Simulation summary

formula; symmetry; theory; highest NQR line (Zn) [MHz]
Ba₂PdCuZn₆; Fm3̄m, No. 225; r²SCAN; 10.2